Computed values

| compound | space group | functional | reflectance (450 nm) [%] | reflectance (550 nm) [%] | reflectance (633 nm) [%] | reflectance (650 nm) [%] |
|---|---|---|---|---|---|---|
| monoclinic Ag-Au-Zn compound Ag4Au3Zn | C2/m | r2SCAN | 66 | 84 | 87 | 88 |